Calculated properties

Q: What does DD-PBE0 on HSE06 geometries give for the point defect Cd_In in bixbyite In2O3 (Ia-3) (charge +1, spin 1, on the In site with 6 O at a mean 2.19 Å, about C2 symmetry, nucleus: In with 6 O at 2.12 to 2.29 Å, 2.29 Å from the atom with the most spin, mean of 2 alike) (remark: a lower, rearranged state exists; the isotropic part lacks core polarization)?
A: The indium-115 isotropic HFC constant is -29.7 MHz and the ¹¹⁵In dipolar hyperfine coupling T (A∥ = A_iso + 2T) is -0.79 MHz.